With DFT-r2SCAN, we obtain for a Si3≡C• dangling bond near the SiO2/4H-SiC polar-face interfaces, model 3 (0.8 Å into the 4H-SiC from interface 2, the C face, (000-1), of 4H-SiC against SiO2, total charge +1, reaction: C-H + H in a bond of the channel → bare C + H2) (remark: one path at one site in one model; the bonds that change differ from those named; a lower spin state wasn't relaxed; the same calculation in HSE06 missed its lab check) a ΔE_IS vs. neutral dangling bond, gas-phase H2 and a hole at the 4H-SiC valence band maximum of -1.35 eV and a final-state energy vs. isolated neutral dangling bond + H2(g) + hole at the VBM of 4H-SiC of 0.39 eV.